* Ti5Si3 (#193), Mn5Si3-type phase, stretched in the [2-1-10] direction under uniaxial stress conditions: DFT-r2SCAN (remark: run without spin, though a magnetic state lies lower at the highest stress) volume change at 15% tensile strain 8.9 %, volume change at 17.5% tensile strain 10.4 %, volume change at 20% tensile strain 12.2 %, volume change at 22.5% tensile strain 14.0 %
* NbSi2 (#180), C40, tension ∥ [2-1-10], all other σ_ij = 0: DFT-r2SCAN volume change at 15% tensile strain 10.9 %, volume change at 17.5% tensile strain 12.5 %, volume change at 20% tensile strain 14.1 %, volume change at 22.5% tensile strain 15.7 %
* RuSi (#221), stretched along [221], otherwise unconstrained: DFT-r2SCAN (remark: past the first instability in r2SCAN) volume change at 22.5% tensile strain 9.7 %, volume change at 25% tensile strain 10.8 %, volume change at 27.5% tensile strain 11.8 %, volume change at 30% tensile strain 12.7 %
* Ni2Si (#62), Co2Si prototype, b < a < c setting, [001] tensile loading, other stresses relaxed to zero: DFT-r2SCAN volume change at 15% tensile strain 4.8 %, volume change at 17.5% tensile strain 5.6 %, volume change at 18.3% tensile strain 6.0 %, volume change at 18.8% tensile strain 6.0 %, volume change at 19.1% tensile strain 5.9 %
* HfB2 (#191), AlB2-type, (0001)[1-100] shear, other stress components relaxed: DFT-r2SCAN ΔV/V_0 at shear strain γ = 21% 4.9 %
* BaF2 (#225), fluorite, sheared on the (001) plane in the [110] direction, all other stresses relaxed to zero: DFT-r2SCAN ΔV/V_0 at shear strain γ = 21% 0.2 %
* Ge (#227), ordered substitutional alloy with Be occupying 1/16 of the Ge sites, neutral Ge15Be supercell, space group F-43m, (111)[11-2] shear, all other stress components relaxed: DFT-r2SCAN ΔV/V_0 at shear strain γ = 42% -4.0 %
* Ru (Fm-3m), in uniaxial strain normal to (111), lateral lattice held: DFT-r2SCAN (remark: run without spin, though a magnetic state lies lower at the highest stress) volume change at 1.2% tensile strain 1.2 %, volume change at 3% tensile strain 3.0 %
* AlSb (#216), stretched along [110], otherwise unconstrained: DFT-r2SCAN volume change at 15% tensile strain 6.1 %, volume change at 17.5% tensile strain 6.7 %, volume change at 20% tensile strain 7.2 %, volume change at 22.5% tensile strain 6.9 %, volume change at 25% tensile strain 5.9 %, volume change at 27.5% tensile strain 4.3 %
* CuI (#216), sheared along [1-10] on (111), cell otherwise free to relax: DFT-r2SCAN ΔV/V_0 at shear strain γ = 21% -1.0 %, ΔV/V_0 at shear strain γ = 24.5% -1.4 %, ΔV/V_0 at shear strain γ = 28% -2.0 %, ΔV/V_0 at shear strain γ = 31.5% -2.5 %, ΔV/V_0 at shear strain γ = 35% -3.1 %, ΔV/V_0 at shear strain γ = 38.5% -3.7 %
* CdS (#186), wurtzite phase, under pure shear stress on the (0001) plane in the [1-100] direction: DFT-r2SCAN ΔV/V_0 at shear strain γ = 1.4% 0.0 %, ΔV/V_0 at shear strain γ = 3.5% -0.1 %, ΔV/V_0 at shear strain γ = 7% -0.2 %, ΔV/V_0 at shear strain γ = 10.5% -0.5 %, ΔV/V_0 at shear strain γ = 14% -0.9 %, ΔV/V_0 at shear strain γ = 17.5% -1.5 %
* Ni (#225), sheared along [110] on (001), cell otherwise free to relax: DFT-PBEsol ΔV/V_0 at shear strain γ = 1.4% 0.0 %, ΔV/V_0 at shear strain γ = 3.5% 0.1 %, ΔV/V_0 at shear strain γ = 7% 0.4 %, ΔV/V_0 at shear strain γ = 10.5% 0.9 %, ΔV/V_0 at shear strain γ = 14% 1.5 %